HSE06 gives ordered Ge0.625Si0.375 in R3m, #160 (+2.4% strain along the [11-20] axis, no transverse cell relaxation) a wavenumber of the lowest-lying optical phonon at the Brillouin zone centre (negative if imaginary) of 63.06 cm⁻¹. PBEsol predicts that P2Se3 in P2_1/m, #11 has an average nearest-neighbor distance at the 6-coordinate P site of 2.625 Å. HSE06 predicts that MgCdTeS in Pm (remark: without LO-TO splitting) has a highest optical phonon frequency at Γ of 331 cm⁻¹. r2SCAN predicts that VBaF6 in R-3m, #166 (remark: without LO-TO splitting) has a highest optical phonon frequency at Γ of 623 cm⁻¹.